| formula | symmetry | theory | shortest distance from Eu to its first shell of neighbours [Å] | longest distance from Eu to its first shell of neighbours [Å] |
|---|---|---|---|---|
| Al8 Eu1 Sc1 | C2/m, No. 12 | LDA | 3.241 | 3.608 |